Computed values

Compound; Symmetry; Method; Theoretical energy band gap [eV]
TiZrSr2O6; P4mm, No. 99; DFT-HSE06; 3.5